[hybrid DFT (HSE06)] α-quartz GeO2 (P3121), F on O's site next to a vacancy of Ge (remark: a lower state of F_O–v_Ge(+2) may be missing; F_O–v_Ge(+1) can rearrange into a lower defect; F_O–v_Ge can rearrange into a lower defect): (2+/+) charge transition level above the VBM = 1.84 eV, (2+/+) charge transition level below the CBM = 3.63 eV